gas-phase dissociation LaCl2(OSiMe3) → LaCl(OSiMe3) + Cl by PBE0-D3(BJ)//ωB97X-D3(BJ) (remark: not checked against measurements) -> bond dissociation energy at 0 K 5.20 eV
gas-phase dissociation Pt(CO)2(NCMe) → Pt(CO)(NCMe) + CO, NCMe: acetonitrile by PBE0-D3(BJ)//ωB97X-D3(BJ) (remark: not checked against measurements) -> bond dissociation energy at 0 K 0.88 eV